First-principles data

[hybrid DFT (HSE06)] AuBr6Ta [No. 148]: calculated smallest direct gap = 1.703 eV
[DFT (r2SCAN)] O4VW [No. 109], +3% uniaxial strain along [100]: calculated band gap = 0.0 eV